Within RPBE on r²SCAN geometries, Mg at an Ti site in a-Ti<sub>42</sub>C<sub>17</sub>N<sub>41</sub> (averaged over sites) (remark: not checked against measurements; a learned potential made the glass) is found to have a substitution energy (against bulk Mg and bulk Ti) of 1.95 eV.
substitutional Mg on one Si site 2.5 Å below the Si-terminated (112) surface of tetragonal WSi<sub>2</sub> was studied in BEEF-vdW on rescaled rev-vdW-DF2 geometries (remark: the same calculation in rev-vdW-DF2 missed its lab check on pure metals), where its substitution energy (Mg taken from solid Mg, Si returned to solid Si) equals 1.49 eV and its segregation energy (from the like site 4.4 Å deep, negative if this site is favored) equals -0.03 eV.
Ge substituting for one Si atom at a depth of 4.4 Å in Si-terminated C54 TiSi<sub>2</sub>(111) (crystal axes a, b, c in order of increasing length) was studied in r²SCAN+rVV10 on rescaled rev-vdW-DF2 geometries (remark: the same calculation in rev-vdW-DF2 missed its lab check on pure metals; the clean surface is partly reconstructed), where its substitution energy (Ge taken from solid Ge, Si returned to solid Si) equals 0.28 eV.
Ag at an Ta site in a-Ta<sub>50</sub>N<sub>32</sub>O<sub>18</sub> (averaged over sites) was studied in PBEsol on r²SCAN geometries (remark: not checked against measurements; a learned potential made the glass), where its substitution energy (against bulk Ag and bulk Ta) equals 2.14 eV.
the CoAl(110) slab with one Zn atom substituted at the Al site 4.1 Å below its Al/Co-terminated surface was studied in BEEF-vdW on rescaled rev-vdW-DF2 geometries (remark: the same calculation in rev-vdW-DF2 missed its lab check on pure metals), where its substitution energy (Zn taken from solid Zn, Al returned to solid Al) equals 1.24 eV.
the Al<sub>3</sub>Sc(111) slab with one Ru atom substituted at the Sc site 0.2 Å below its Al/Sc-terminated surface was studied in rev-vdW-DF2 (remark: this method missed its lab check on pure metals), where its substitution energy (Ru taken from solid Ru, Sc returned to solid Sc) equals 0.50 eV and its segregation energy (from the like site 4.9 Å deep, negative if this site is favored) equals -1.12 eV.
Ga in place of one Mo atom 4.6 Å below the Mo/Si-terminated tetragonal MoSi2(110) surface was studied in rev-vdW-DF2 (remark: this method missed its lab check on pure metals), where its substitution energy (Ga taken from gaseous GaH3 minus 3/2 H2, Mo returned to solid Mo) equals 2.54 eV.
a single phosphorus atom substituted into the rhodium lattice 1.8 Å beneath the (100) face was studied in rev-vdW-DF2 (remark: this method missed its lab check on pure metals; metastable, as the impurity lies lower away from the site), where its substitution energy (P taken from gaseous PH3 minus 3/2 H2, Rh returned to solid Rh) equals -0.77 eV and its segregation energy (from the like site 3.7 Å deep, negative if this site is favored) equals -0.40 eV.
the CoSi(100) slab with one Mo atom substituted at the Co site 3.0 Å below its Co/Si-terminated surface was studied in rev-vdW-DF2 (remark: this method missed its lab check on pure metals; the clean slab may be magnetic), where its substitution energy (Mo taken from solid Mo, Co returned to ferromagnetic solid Co) equals 1.68 eV.
Within BEEF-vdW on rescaled rev-vdW-DF2 geometries, C in place of one W atom 2.2 Å below the W(110) surface (C relaxes off the site) (remark: the same calculation in rev-vdW-DF2 missed its lab check on pure metals) is found to have a substitution energy (C taken from gaseous CH4 minus 2 H2, W returned to solid W) of 4.03 eV and a segregation energy (from the like site 4.4 Å deep, negative if this site is favored) of -0.37 eV.
a single Mg-for-Cu substitution in the uppermost atomic plane of Cu(100) was studied in BEEF-vdW on rescaled rev-vdW-DF2 geometries (remark: the same calculation in rev-vdW-DF2 missed its lab check on pure metals), where its substitution energy (Mg taken from solid Mg, Cu returned to solid Cu) equals -0.60 eV and its segregation energy (from the like site 5.4 Å deep, negative if this site is favored) equals -0.43 eV.
Within RPBE on rescaled rev-vdW-DF2 geometries, one Ag atom filling a single Nb vacancy 3.3 Å beneath the Si-terminated (10-12) facet of NbSi<sub>2</sub> (remark: the same calculation in rev-vdW-DF2 missed its lab check on pure metals) is found to have a substitution energy (Ag taken from solid Ag, Nb returned to solid Nb) of 3.23 eV and a segregation energy (from the like site 4.1 Å deep, negative if this site is favored) of -0.33 eV.
Within r²SCAN+rVV10 on rescaled rev-vdW-DF2 geometries, As in place of one Si atom in the top plane of the Ni/Si-terminated NiSi(111) surface (axes b < a < c) (remark: the same calculation in rev-vdW-DF2 missed its lab check on pure metals) is found to have a substitution energy (As taken from gaseous AsH3 minus 3/2 H2, Si returned to solid Si) of -1.26 eV and a segregation energy (from the like site 4.9 Å deep, negative if this site is favored) of -1.30 eV.
substitutional Zr at a top-layer Al site of the Al-terminated RuAl(100) surface was studied in RPBE on rescaled rev-vdW-DF2 geometries (remark: the same calculation in rev-vdW-DF2 missed its lab check on pure metals), where its substitution energy (Zr taken from solid Zr, Al returned to solid Al) equals -0.13 eV and its segregation energy (from the like site 5.8 Å deep, negative if this site is favored) equals -0.06 eV.
Si in place of one Ta atom 0.6 Å below the N-terminated ε-TaN(10-11) surface was studied in rev-vdW-DF2 (remark: this method missed its lab check on pure metals), where its substitution energy (Si taken from solid Si, Ta returned to solid Ta) equals 1.34 eV.
Ge in place of one Si atom 6.1 Å below the Si-terminated CoSi2(111) surface was studied in BEEF-vdW on rescaled rev-vdW-DF2 geometries (remark: the same calculation in rev-vdW-DF2 missed its lab check on pure metals; the thin clean slab is slightly more stable with its upper planes slid), where its substitution energy (Ge taken from solid Ge, Si returned to solid Si) equals 0.75 eV.
Within rev-vdW-DF2, one Ru atom filling a single Ta vacancy 1.3 Å beneath the Al-terminated (110) facet of Al<sub>3</sub>Ta (remark: this method missed its lab check on pure metals) is found to have a substitution energy (Ru taken from solid Ru, Ta returned to solid Ta) of 0.09 eV and a segregation energy (from the like site 4.0 Å deep, negative if this site is favored) of 0.07 eV.
Within RPBE on rescaled rev-vdW-DF2 geometries, a single Zn-for-Ru substitution in the uppermost atomic plane of Ru(0001) (remark: the same calculation in rev-vdW-DF2 missed its lab check on pure metals) is found to have a substitution energy (Zn taken from solid Zn, Ru returned to solid Ru) of -0.79 eV and a segregation energy (from the like site 4.2 Å deep, negative if this site is favored) of -1.23 eV.
a single Ga-for-Al substitution in the uppermost atomic plane of Al(111) was studied in BEEF-vdW on rescaled rev-vdW-DF2 geometries (remark: the same calculation in rev-vdW-DF2 missed its lab check on pure metals), where its substitution energy (Ga taken from gaseous GaH3 minus 3/2 H2, Al returned to solid Al) equals -1.50 eV and its segregation energy (from the like site 4.7 Å deep, negative if this site is favored) equals -0.31 eV.
C in place of one Si atom in the top plane of the Si-terminated ZrSi2(021) surface (axes c < a < b) was studied in rev-vdW-DF2 (remark: this method missed its lab check on pure metals), where its substitution energy (C taken from gaseous CH4 minus 2 H2, Si returned to solid Si) equals 2.22 eV and its segregation energy (from the like site 5.6 Å deep, negative if this site is favored) equals -0.71 eV.
Within rev-vdW-DF2, substitutional B at the Cu site 1.0 Å below the Al-terminated θ-CuAl<sub>2</sub>(001) surface (remark: this method missed its lab check on pure metals) is found to have a substitution energy (B taken from gaseous BH3 minus 3/2 H2, Cu returned to solid Cu) of 0.07 eV and a segregation energy (from the like site 3.5 Å deep, negative if this site is favored) of -0.39 eV.
Sb in place of one Al atom 2.1 Å below the Al/Ni-terminated NiAl(110) surface was studied in rev-vdW-DF2 (remark: this method missed its lab check on pure metals), where its substitution energy (Sb taken from gaseous SbH3 minus 3/2 H2, Al returned to solid Al) equals 0.42 eV and its segregation energy (from the like site 4.2 Å deep, negative if this site is favored) equals -0.21 eV.
Hf in place of one Ti atom in the top plane of the Ti(0001) surface was studied in RPBE on rescaled rev-vdW-DF2 geometries (remark: the same calculation in rev-vdW-DF2 missed its lab check on pure metals; magnetic, but relaxed without spin), where its substitution energy (Hf taken from solid Hf, Ti returned to solid Ti) equals 0.01 eV.
Within BEEF-vdW on rescaled rev-vdW-DF2 geometries, Pt in place of one Pd atom in the top plane of the Pd(111) surface (remark: the same calculation in rev-vdW-DF2 missed its lab check on pure metals) is found to have a substitution energy (Pt taken from solid Pt, Pd returned to solid Pd) of 0.04 eV and a segregation energy (from the like site 4.5 Å deep, negative if this site is favored) of 0.11 eV.
O substituting for one Co atom 4.0 Å beneath the (0001) surface of ferromagnetic Co (relaxed O position: off-site) was studied in r²SCAN+rVV10 on rescaled rev-vdW-DF2 geometries (remark: the same calculation in rev-vdW-DF2 missed its lab check on pure metals), where its substitution energy (O taken from gaseous H2O minus H2, Co returned to ferromagnetic solid Co) equals 2.95 eV.
Within rev-vdW-DF2, Sn placed in a single Ti vacancy 4.2 Å below the γ-TiAl(110) surface with Al termination (indices given with respect to the four-atom unit cell) (remark: this method missed its lab check on pure metals) is found to have a substitution energy (Sn taken from solid α-Sn, Ti returned to solid Ti) of 0.85 eV.
one Pt atom filling a single Ir vacancy 0.6 Å beneath the Si-terminated (011) facet of IrSi (crystal axes b, a, c in order of increasing length) was studied in RPBE on rescaled rev-vdW-DF2 geometries (remark: the same calculation in rev-vdW-DF2 missed its lab check on pure metals), where its substitution energy (Pt taken from solid Pt, Ir returned to solid Ir) equals -0.41 eV and its segregation energy (from the like site 3.5 Å deep, negative if this site is favored) equals -0.13 eV.
Ga in place of one Ta atom 0.8 Å below the Si-terminated TaSi2(10-12) surface (Ga relaxes off the site) was studied in r²SCAN+rVV10 on rescaled rev-vdW-DF2 geometries (remark: the same calculation in rev-vdW-DF2 missed its lab check on pure metals), where its substitution energy (Ga taken from gaseous GaH3 minus 3/2 H2, Ta returned to solid Ta) equals 0.43 eV and its segregation energy (from the like site 4.2 Å deep, negative if this site is favored) equals -2.28 eV.
a substitutional tantalum impurity on a host site 2.3 Å below the stepped (321) face of molybdenum was studied in r²SCAN+rVV10 on rescaled rev-vdW-DF2 geometries (remark: the same calculation in rev-vdW-DF2 missed its lab check on pure metals), where its substitution energy (Ta taken from solid Ta, Mo returned to solid Mo) equals -0.56 eV and its segregation energy (from the like site 4.0 Å deep, negative if this site is favored) equals -0.02 eV.
a single ruthenium atom substituted into the niobium lattice 2.2 Å beneath the (110) face was studied in rev-vdW-DF2 (remark: this method missed its lab check on pure metals), where its substitution energy (Ru taken from solid Ru, Nb returned to solid Nb) equals -0.69 eV and its segregation energy (from the like site 4.6 Å deep, negative if this site is favored) equals 0.37 eV.
Within r²SCAN+rVV10 on rescaled rev-vdW-DF2 geometries, ruthenium substituting for a single nickel atom 4.4 Å beneath the nickel-terminated (100) surface of delta-Ni<sub>2</sub>Si (crystal axes b, a, c in order of increasing length) (remark: the same calculation in rev-vdW-DF2 missed its lab check on pure metals; the clean slab may be magnetic) is found to have a substitution energy (Ru taken from solid Ru, Ni returned to ferromagnetic solid Ni) of 0.27 eV.
substitutional W at a top-layer Si site of the Si-terminated PtSi(011) surface (b < a < c setting, W relaxes off-site) was studied in rev-vdW-DF2 (remark: this method missed its lab check on pure metals), where its substitution energy (W taken from solid W, Si returned to solid Si) equals 3.37 eV and its segregation energy (from the like site 5.1 Å deep, negative if this site is favored) equals -0.20 eV.